[PBEsol ΔSCF on r²SCAN+rVV10 geometries] hydroxylated monoclinic HfO2(-111), with 2.3 terminal OH, 2.3 bridging OH and 2.3 H2O per nm², O atom (in C4H10AlO; bonded to C and Al, and to Hf of the surface) of the adsorbed product of the step O-H* + AlMe2(OiPr) → O-AlMe(OiPr)* + CH4, coverage 0.76 per nm² (remark: not checked against measurements; the product may have lower forms): ΔBE(O 1s) vs. O bonded to C and Al in AlMe2(OiPr)(g) = -0.31 eV
[r²SCAN ΔSCF] a-InGaO (In:Ga = 2:1), O atom (neighbours Ga at 1.89 Å (which has 6 O), In at 2.23 Å (6 O), In at 2.26 Å (6 O), In at 2.28 Å (4 O); 3.51 Å from the defect) at an O vacancy (charge 0; the missing O was bonded to 2 In and 2 Ga; nearest metals In at 1.7 Å, Ga at 1.7 Å, In at 2.1 Å, Ga at 2.9 Å and Ga at 3.6 Å) (remark: not checked against measurements; a learned potential made the glass; includes a lasting rearrangement of the glass): O 1s binding energy relative to the average for oxygen in the defect-free film = -0.47 eV